DFT (r2SCAN) predicts that a Zn-for-Pb substitution in pyrite-type lead dioxide (x_Zn = 25%) has a cell parameter a of 5.281 Å, a doped-site bond distance d$_{avg}$, averaged over the 6 nearest neighbours of 2.112 Å and a relative variation of the volume per atom of -4.713 %.
PET-OMat-S (machine-learned potential) gives Co substituting for Pt (site 3 of 3) in PuPt5 in Cm (1 in 30) a substitution energy E$_{sub}$ of 0.5 eV.
r2SCAN+SOC gives a (100)-oriented SrZnGa surface in Imm2 (9.2 Å thin film) an electron work function of 3.4 eV.
GFN1-xTB (tight binding) predicts that neutral antisite Pt on the Nb sublattice (site 2 of 2) in a sheet of PtSnNb$_{2}$S$_{8}$ (supercell of 36 atoms) has an average DOS within approximately ±0.4 eV of the Fermi level of 0.377 states/eV per atom.
DFT (LDA) predicts that Co$_{7}$Pd$_{4}$Ni$_{3}$ in P3m1 has an average DOS within approximately ±0.4 eV of the Fermi level of 1.261 states/eV per atom, a spin polarization near E$_{F}$ of -47.98 % and a maximum site-projected spin moment of 1.730 Bohr magnetons.
hybrid DFT (HSE06) predicts that a (10$\bar{1}$0)-oriented Ba$_{2}$Mg$_{6}$Sn$_{3}$ surface in P$\bar{6}$2m (15.1 Å thin film) has an electron work function of 3.0 eV.
hybrid DFT (HSE06) gives a neutral interstitial F atom in Mg$_{6}$CdZnO$_{8}$ in C2/m (supercell of 32 atoms) a computed largest energy gap near the Fermi level of 3.583 eV, a computed highest occupied to lowest unoccupied eigenvalue gap of 3.583 eV, a net magnetic moment of the simulation cell (spin only) of 1 Bohr magnetons and a maximum site-projected spin moment of 0.535 Bohr magnetons.
HSE12 predicts that a sheet of AuCoF6 in P-1 (2 layers) has an IP of 11.0 eV.
DFT (r2SCAN) gives Pt2Pd2Sn in C2/m an average DOS within approximately ±0.2 eV of the Fermi level of 0.546 states/eV per atom.
r2SCAN+SOC predicts that a neutral interstitial N atom in Sc$_{5}$BiTe$_{4}$ in Immm (supercell of 30 atoms) has an average DOS within approximately ±0.4 eV of the Fermi level of 0.611 states/eV per atom.
DFT (LDA) gives a P-for-N substitution (site 1 of 4) in Sc$_{7}$AlN$_{8}$ in Pmmm (site fraction 1/16) (remark: doubtful: it includes the strain energy of another functional's geometry) a substitution energy E$_{sub}$ of 4.1 eV.
MS-PBEl predicts that a (101)-oriented film of Sc$_{3}$PdGa$_{2}$ (slab thickness ca. 9 Å, Miller indices {310} in the underlying cubic lattice, Pb substitution at the outermost Ga positions) has an electron work function of 3.5 eV.